DFT results

Cd-doped (10-11)[1-210] symmetric tilt GB in hcp Ti, one segregated atom for every 0.78 nm² of boundary by RPBE (remark: the same calculation in r2SCAN missed its lab check) => segregation energy from a substitutional site in bulk Ti (negative if bound) (most stable site) -0.10 eV